Within DFT-PBEsol, Al₃GaAs₂Sb₂ (P-4m2) is found to have a m_e* of 0.08 m0.

PbSrNa₂Br₆ (R3) was studied in TASK, where its m_e* equals 2.30 m0.

Within DFT-HSE06, SnHgAg₂S₂Se₂ (C2) is found to have a m_e* of 0.09 m0.

Within DFT-r2SCAN, TlGeI₃ (R-3) (remark: doubtful) is found to have a m_e* of 0.77 m0.

Within vdW-DF3-opt1, CsRbTeF6 (P3) (remark: doubtful: it relaxed to a cell whose proportions differ from the given one's by over 8%) is found to have a m_e* of 6.21 m0.

Within MS-B86bl, SnSi9 (Imm2) (remark: doubtful) is found to have a m_e* of 0.28 m0.

Ba₃SrS₄ (R-3m) was studied in DFT-PBEsol, where its m_e* equals 0.43 m0.

HgCa₂O₂Cl₂ (C2/m) was studied in DFT-r2SCAN, where its m_e* equals 0.64 m0.

Within r²SCAN+rVV10, Sb₂Se₃S (Cm) is found to have a m_e* of 0.27 m0.

Within DFT-r2SCAN, Mg2Zn4Se3Te3 (P3m1) is found to have a m_e* of 0.16 m0.

Within DFT-r2SCAN, aluminum arsenate (AlAsO₄) (P2₁) is found to have a m_e* of 0.55 m0.

Within DFT-HSE06, K2Li2SeTe (P4mm) is found to have a m_e* of 0.28 m0.